We ran r2SCAN+rVV10 on C<sub>28</sub>H<sub>22</sub>Cl<sub>2</sub>CuN<sub>6</sub>O<sub>2</sub>S<sub>2</sub> in #2 and found that its avg. Bader charge (Cl) is -0.64 e. When Na3(CO3)2 in Pnnm is calculated with r²SCAN, the avg. Bader charge (Na) is 0.90 e, the avg. Bader charge (C) is 2.39 e and the avg. Bader charge (O) is -1.24 e. We ran r²SCAN on Au3 Ge2 Sb2 in #12 and found that its avg. Bader charge (Au) is -0.58 e, its avg. Bader charge (Ge) is 0.43 e and its avg. Bader charge (Sb) is 0.44 e. When As1 Bi1 K2 Rb4 in #187 is calculated with r2SCAN+rVV10, the avg. Bader charge (Rb) is 0.66 e, the avg. Bader charge (K) is 0.69 e, the avg. Bader charge (Bi) is -1.99 e and the avg. Bader charge (As) is -2.04 e. We ran r2SCAN+U on SrMoO3 in P21/m and found that its avg. Bader charge (Sr) is 1.63 e, its avg. Bader charge (Mo) is 2.33 e and its avg. Bader charge (O) is -1.32 e. When Au1 C2 Hf4 in #63 is calculated with r²SCAN, the avg. Bader charge (Hf) is 1.67 e, the avg. Bader charge (Au) is -2.19 e and the avg. Bader charge (C) is -2.25 e. When Cu1 Pd1 Sn1 Y1 in #216 is calculated with r²SCAN, the avg. Bader charge (Y) is 1.64 e, the avg. Bader charge (Pd) is -1.02 e, the avg. Bader charge (Cu) is -0.41 e and the avg. Bader charge (Sn) is -0.21 e. When Ac2 Ba1 Be1 S5 in #140 is calculated with r²SCAN, the avg. Bader charge (Ba) is 1.53 e, the avg. Bader charge (Be) is 1.68 e, the avg. Bader charge (Ac) is 2.06 e and the avg. Bader charge (S) is -1.47 e.